First-principles data

At the HSE06 level, Au on a lattice site paired with Ge on a lattice site in elemental silicon (charge 0, spin 3/2, about C3v symmetry, nucleus: Si with 4 Si at 2.35 to 2.36 Å, 6.02 Å from the atom with the most spin, mean of 3 alike) (remark: the ground state is unsure) shows an atomic spin population (Voronoi partitioning) of 0.033 electrons, a s-orbital spin population in the atom's PAW sphere of 0.002 electrons, an atomic p spin population ρp (PAW sphere) of 0.013 electrons and a Nd↑ − Nd↓ in the atom's PAW sphere of 0.001 electrons. At the DD-PBE0 on HSE06 geometries level, a monovacancy paired with interstitial H in germanium (at the measured lattice, charge -2, spin 1/2, about Cs symmetry, nucleus: Ge with 4 Ge at 2.45 to 2.46 Å, 4.27 Å from the atom with the most spin, mean of 2 alike) (remark: probably depends on the cell's size; sensitive to the k-mesh) shows an atomic spin population (Voronoi partitioning) of 0.019 electrons. According to r²SCAN on HSE06 geometries, Si-site Ir in 4H-carborundum (4H polytype, charge 0, spin 1/2, on the hexagonal site of Si, about Cs symmetry, nucleus: Si with 4 C at 1.86 to 1.88 Å, 3.11 Å from the atom with the most spin, mean of 2 alike) has an atomic spin population (Voronoi partitioning) of 0.030 electrons. According to PBEsol on HSE06 geometries, Al-site Ga paired with interstitial Cu in alpha-aluminum(III) oxide (charge 0, spin 1/2, about C3 symmetry, nucleus: Al with 6 O at 1.84 to 1.99 Å, 3.35 Å from the atom with the most spin, mean of 3 alike) (remark: this charge is never the stable one) has an atomic spin population (Voronoi partitioning) of 0.002 electrons.